First-principles data

crystal & space group & case & theory & result & measured \\
\hline
trigonal NbSiC2 & P3m1 & - & PBE & cell length a 3.212 Å; lattice parameter c 16.58 Å & - \\
corundum-type Ti2O3 & R-3c & - & PBEsol & cell length a 5.049 Å; lattice parameter c 13.90 Å; D_calc 4.665 g/cm³; mean NN distance 2.002 Å; minimum interatomic distance 2.002 Å & a = 5.15 Å (rhombohedral), density 4.53 g/cm³ (298 K) \\
tetragonal TiHfCN & P4/mmm & (001) biaxial strain ε∥ = -1%, ordered-cell indexing & PBEsol & cell length a 3.076 Å; lattice parameter c 4.472 Å & - \\
Zr2AlC MAX phase & - & point defect P_{C}, substitution level 1/8 & PBEsol & cell length a 3.328 Å; lattice parameter c 14.48 Å; ⟨d⟩ from the doped site to its 6 NNs 2.435 Å; per-atom volume change ΔV/V0 2.032 % & - \\
cubic antiperovskite Ba3NSb & Pm-3m & - & PBE & cell length a 5.524 Å; D_calc 5.396 g/cm³; mean NN distance 2.991 Å; avg. distance from Ba to its 2 NNs 2.762 Å & - \\
monoclinic K2NaInP2 & C2/c & point defect Sn_{In}, substitution level 1/4 & PBE & cell length a 9.461 Å; lattice parameter b 15.07 Å; lattice parameter c 6.701 Å; ⟨d⟩ from the doped site to its 4 NNs 2.704 Å; per-atom volume change ΔV/V0 1.223 % & - \\
Co3PdGeSi3 & R3 & Al substituting for Co, 16.7% Al & PBEsol & cell length a 6.452 Å; lattice parameter c 8.202 Å; ⟨d⟩ from the doped site to its 13 NNs 2.650 Å; per-atom volume change ΔV/V0 4.931 % & - \\
tetragonal KCuMnS2 & I-4m2 & - & PBEsol & cell length a 3.880 Å; lattice parameter c 13.12 Å; D_calc 3.728 g/cm³; mean NN distance 2.574 Å; minimum interatomic distance 2.384 Å & - \\
tetragonal MgZnAl4O8 & I-4m2 & point defect Pb_{Al}, substitution level 1/8 & PBEsol & cell length a 5.862 Å; lattice parameter c 8.251 Å; ⟨d⟩ from the doped site to its 6 NNs 2.254 Å; per-atom volume change ΔV/V0 6.586 % & - \\
CsKPtCl3Br3 & R3m & - & PBE & cell length a 7.485 Å; lattice parameter c 18.52 Å & - \\
Bi2InSbTe6 & - & sheet & PBEsol & cell length a 4.283 Å; lattice parameter b 7.441 Å; distance between the outermost atomic planes 7.362 Å & - \\
orthorhombic InSe & Pnnm & point defect Cl_{Se}, substitution level 1/16 & PBEsol & cell length a 4.228 Å; lattice parameter b 11.35 Å; lattice parameter c 4.130 Å; ⟨d⟩ from the doped site to its 3 NNs 2.852 Å; per-atom volume change ΔV/V0 -2.821 % & - \\